- ordered AuAl0.75Ga1.25 (P-43m): PET-OMAD-S (machine-learned potential) E_form -0.3 eV atom⁻¹
- RhCuAl (F-43m): PBEsol E_form -0.1 eV atom⁻¹